Computed values

formula; space group; theory; remark; result
Cl4KNa2Tl; P2/m, no. 10; r²SCAN+rVV10; -; formation energy from the elements -1.9 eV per atom
CoIrMnW; Pmmm, no. 47; r2SCAN; -; "interband part of Im ε(ω) at a photon energy of 0.5 eV 39; interband part of Im ε(ω) at a photon energy of 0.75 eV 35; interband part of Im ε(ω) at a photon energy of 1 eV 37; interband part of Im ε(ω) at a photon energy of 1.25 eV 40; interband part of Im ε(ω) at a photon energy of 1.5 eV 40; interband part of Im ε(ω) at a photon energy of 2 eV 41"
Au8Ti2Zn; C2/m, no. 12; r2SCAN; -; "Ti 3d orbital occupancy per atom 2.9; occupied Ti 3d band center relative to the Fermi level -2.42 eV; Au 5d orbital occupancy per atom 9.7; occupied Au 5d band center relative to the Fermi level -4.95 eV; Zn 3d orbital occupancy per atom 10; occupied Zn 3d band center relative to the Fermi level -7.72 eV"
CuMo2O8Y; P1, no. 1; r2SCAN; -; "∂Eg/∂p -45.6 meV/GPa; computed volume deformation potential of the band gap aV 3.70 eV; computed change in the smallest direct energy gap per unit volumetric strain 3.30 eV; bulk modulus 81.2 GPa"
AgCa8Zn2; C2/m, no. 12; r2SCAN; -; elastic constant C46 2.1 GPa
Mo2NiPt; Pmmn, no. 59; r2SCAN; -; "CIE L* 82; a* value 0.00; color parameter b* -2; metric chroma C*ab 2"
MnO8S2; C2/m, no. 12; r²SCAN+U+rVV10 shifted to the HSE06 gap; -; "RI (long-wavelength limit) 1.96; ion-clamped dielectric constant 3.85; real refractive index (589 nm) 2.09; double refraction at long wavelengths 0.433; Δn(589 nm) 0.620; Abbe number Vd 7.5"
CuK2O6Pt2; C2/m, no. 12; r2SCAN; -; valence-band separation Ev1 − Ev2 within the VBM spin channel 0.45 eV
Ag5Zr3; P4/mmm, no. 123; r2SCAN; metallic, and in good metals electrons carry most of the heat; "Pugh ratio (K/G) 2.94; vl 4.14 km/s; sound velocity vT (shear mode) 2.00 km/s; mean sound speed 2.25 km/s; Debye temperature θD 249 K; minimum lattice thermal conductivity κ_min 0.63 W/(m K)"
GaPt2Sn3Sr2; Cm, no. 8; r2SCAN; -; "elastic constant C44 55.8 GPa; elastic constant C55 21.8 GPa; elastic constant C66 23.4 GPa; elastic constant C15 -3.6 GPa; elastic constant C25 0.1 GPa; elastic constant C35 -0.8 GPa"
IrZn; C2/m, no. 12; r2SCAN; -; mean atomic volume 14 Å³ per atom
Al3C3Mo2Sc4; C2/c, no. 15; r2SCAN; -; "main component Vzz of the EFG tensor at Mo 5.16 ×10²¹ V/m²; molybdenum electric field gradient (EFG) asymmetry parameter 0.85; Mo NQCC (absolute value) 2.74 MHz; highest Mo NQR frequency 0.743 MHz"
Cs2MgTe2; Ibam; r²SCAN+rVV10; -; "Mg NQCC (absolute value) 2.02 MHz; highest Mg NQR frequency 0.591 MHz; main component Vzz of the EFG tensor at Te -9.54 ×10²¹ V/m²; tellurium electric field gradient (EFG) asymmetry parameter 0.04"
CrGe2Hf2; P4/mbm, no. 127; r2SCAN; -; "distance between nearest germanium atoms 2.56 Å; distance between the nearest chromium and germanium atoms 2.58 Å; distance between the nearest hafnium and germanium atoms 2.68 Å"
quadruple perovskite BiCr4Cu3O12; Im-3, no. 204; r²SCAN+U; -; mean atomic volume 10 Å³ per atom
Ag2AsMg2O6; C2/m, no. 12; r2SCAN; -; "main component Vzz of the EFG tensor at As -8.18 ×10²¹ V/m²; arsenic electric field gradient (EFG) asymmetry parameter 0.22; As NQCC (absolute value) 61.5 MHz; highest As NQR frequency 31.0 MHz"